Calculated properties

With DFT (PBEsol), we obtain for N$_{2}$Pd$_{2}$Zr$_{3}$ (space group R$\bar{3}$m) a mean atomic volume of 14.4 Å3/atom.